Calculated properties

Ga1 In1 O4 Zn1 (space group P2/m, monoclinic), Zn antisite on the In site, Ga and Zn ordered in rows, charge +1, spin 1, on the In site with 6 O at a mean 2.19 Å, about Cs symmetry, nucleus: In with 6 O at 2.15 to 2.24 Å, 2.24 Å from the atom with the most spin, mean of 2 alike
functional: DD-PBE0 on HSE06 geometries
¹¹⁵In nuclear quadrupole coupling constant: 151 MHz
site spin magnetisation (Voronoi-cell integration): -0.003 electrons

adlayer of MoCp on Mo(111), 1.2 nm² cell
functional: r2SCAN+rVV10//rev-vdW-DF2
remark: not checked against measurements
mean formation energy per adsorbate at 0.8 per nm², against Mo(s), CH4(g) and H2(g): 3.80 eV
mean formation energy per adsorbate at 1.7 per nm², against Mo(s), CH4(g) and H2(g): 3.89 eV
mean formation energy per adsorbate at 2.5 per nm², against Mo(s), CH4(g) and H2(g): 4.04 eV
mean formation energy per adsorbate at 3.3 per nm², against Mo(s), CH4(g) and H2(g): 4.06 eV

polar Pca2₁ phase of HfO2 with 18.8 cat.% Er and compensating vacancies on 4.69% of O sites, stress-free, one quasi-random Hf26Er6O61 cell
functional: r2SCAN+rVV10
remark: the polar phase is strongly distorted
cell volume divided by the number of cation sites: 33.86 Å³
average anion off-centring along the polar direction, relative to the fluorite sites: 0.166 Å

amorphous HfAl2O5, reaction Hf-O + H2O → Hf-OH + H-O of one molecule with one Hf-O bond, at one 2 Å bond picked as typical, with the attacked Hf bonded to 7 O, and the leaving O to 1 Al and 2 Hf at angles of 103° and 121° to the bond
functional: r2SCAN on r2SCAN+rVV10 geometries
remark: the same calculation in r2SCAN+rVV10 missed its lab check on reaction energies; a learned potential made the glass; other bonds change too; the search is unsure in glasses with a metal; the attacked bond doesn't fully break
overall reaction energy from the free gas molecule and guest-free glass to the product (negative if downhill): 0.31 eV

gas-phase reaction TiCp2Cl2 + HF → TiCp2FCl + HCl
functional: PBE0-D3(BJ)
remark: not checked against measurements
enthalpy of reaction at 298 K: -5.3 kJ mol⁻¹
ΔS_rxn at 298 K and 1 bar: 11 J/(mol K)

β-Si3N4(0001) slab terminated by 6.0 NH2 and 6.0 NH per square nanometer of surface, Si atom (in SiH2; bonded to 2 H, and to N of the surface) of the adsorbed product of the step N-SiH3* + H → N-SiH2* + H2 (earlier: SiH3(NiPr2) binds at N-H and loses NiPr2 as HNiPr2), coverage 0.67 per nm²
functional: r2SCAN on r2SCAN+rVV10 geometries
remark: the product may have lower forms
initial-state Bader charge of Si (no core hole): 2.03 e
local spin moment m_s(Si) in the ground state: 0.25 Bohr magnetons

CuAu-I ordered In0.5Ga0.5As (space group P-4m2, tetragonal), O-on-As substitution, In and Ga in alternate (001) planes (the real alloy is mostly random), charge +1
functional: r²SCAN
q_Bader(As) averaged over 2 atoms 4.1 Å from the defect center: -0.69 e
q_Bader(As) averaged over 2 atoms 4.3 Å from the defect center: -0.69 e
q_Bader(In) averaged over 2 atoms 4.4 Å from the defect center: 0.70 e
q_Bader(As) averaged over 2 atoms 4.6 Å from the defect center: -0.69 e
atoms-in-molecules (AIM) charge of one arsenic atom 4.9 Å from the defect's center: -0.69 e

amorphous In2O3, In atom (bonded to 6 O at 2.01 to 2.48 Å), defect-free, quenched sample 1
functional: HSE06 on r2SCAN geometries
remark: such values missed their lab check, which had only other elements; a learned potential made the glass
¹¹⁵In nuclear quadrupole coupling constant (C_Q): -273 MHz

O-enriched TiN(001)/monoclinic ZrO2(010)/TiN(001) heterostructure (O excess of 5.5 nm⁻²), added Ti atom (bonded to 6 O at 1.88 to 2.11 Å; 3.1 Å into the monoclinic ZrO2(010) from the electrode's outer plane) at Ti on Zr's site (3.0 Å into the monoclinic ZrO2(010) from the electrode's outer plane) in a stack
functional: PBEsol ΔSCF on r2SCAN geometries
remark: atoms' shifts narrowly missed their lab check; one small model of the interface; a final state screened by an electron from the metal, up to 1 eV under the poorly screened one
Ti 2p3/2 BE (vs. E_F, calibrated to one measured line): 457.06 eV
Ti 2p core-level shift relative to the mean binding energy inside the defect-free electrode: 1.57 eV
initial-state component of the Ti 2p binding-energy shift, referenced to the average peak position inside the electrode in the defect-free structure: 1.52 eV
final-state shift ΔE_final(Ti 2p) from the defect-free electrode-interior average: 0.05 eV

formation of H2O and GeHF(OH)(GeH3) from H2O2 and GeH2F(GeH3) in aqueous solution, undissociated molecules at 1 mol/L in pure water, no explicit solvent
functional: LC-ωPBE-D3(BJ)/SMD//B3LYP-D4
remark: checked against only a few measurements
reaction Gibbs energy Δ_rG at 25 °C: -376.3 kJ mol⁻¹

atomic F adlayer on Al-terminated Al3Ta(110), 1.4 nm² cell
functional: r2SCAN+rVV10//rev-vdW-DF2
remark: not checked against measurements; the surface itself rearranges; at best metastable in rev-vdW-DF2; lies above a mixture of thinner and denser layers in rev-vdW-DF2; may be far too high, as forms that rebuild the surface were set aside
integral formation energy per adsorbate at 17.2 nm⁻², referred to gaseous F2: -4.48 eV

free-standing brookite TiO2(210) slab with 5 cation layers, indexed on a 9.2 × 5.4 × 5.1 Å cell, bare
functional: r2SCAN+rVV10
remark: the same calculation in HSE06 missed its lab check; the k-mesh can miss a band edge
bulk-referenced ionization potential (average of the two surfaces): 7.54 eV

single gas-phase pair of neutral H and La atoms, lowest electronic state found, head-on collision, by centre-of-mass energy
functional: scalar-relativistic CCSD(T)
remark: not checked against measurements
minimum interatomic separation R_min in a collision at 1 eV: 1.340 Å
minimum interatomic separation R_min in a collision at 3 eV: 1.242 Å
minimum interatomic separation R_min in a collision at 10 eV: 1.049 Å
minimum interatomic separation R_min in a collision at 30 eV: 0.827 Å
minimum interatomic separation R_min in a collision at 100 eV: 0.576 Å
minimum interatomic separation R_min in a collision at 300 eV: 0.3733 Å

O at the Mo(110)/Si-terminated 3C-SiC(111) coincidence interface, one solute atom per 0.84 nm², matched at 6:5 surface cells, rotated by 19.5°, SiC strained by 2.3% and 0.2%
functional: r²SCAN
remark: this method missed its lab check; an idealized interface, with no sites tried inside the SiC
effect of solute on work of separation, per solute atom, Rice-Wang (positive = cohesion-enhancing, negative = embrittling), Mo-side fracture surface carrying the solute: -1.87 eV
change in work of separation per unit area (solute on the Mo fracture surface): -0.36 J m-2

transfer of hfac from adsorbed Rh(hfac)(CO)2 to the Rh(211) surface to leave adsorbed Rh(CO)2, hfac: hexafluoroacetylacetonate
functional: optB88-vdW//rev-vdW-DF2
remark: this method puts whole depositions too far uphill
surface reaction energy ΔE, each adsorbate in its own cell: -0.34 eV

gas-phase dissociative electron attachment e⁻ + WF5(OSiMe3) → WF5⁻ + OSiMe3
functional: B2GP-PLYP-D3(BJ)//ωB97X-D3(BJ)
remark: not checked against measurements
reaction threshold energy from thermochemistry at 0 K: 2.67 eV